Computed values

GGA-PBE gives the (100) surface of HfGeO4 [Cmmm] (6.6 Å film) a calculated smallest direct gap of 1.619 eV.

B3LYP predicts that TiGeO4 [Cmmm] has a calculated smallest direct gap of 3.205 eV.

PBE+D3(BJ) predicts that a freestanding sheet of SbVC2 [R3m, No. 160] (2-layer) has a calculated smallest direct gap of 1.035 eV.

HSE06@PBE predicts that a freestanding sheet of ordered In0.5Ga0.5Se [R3m, No. 160] (3-layer) has a calculated smallest direct gap of 1.396 eV.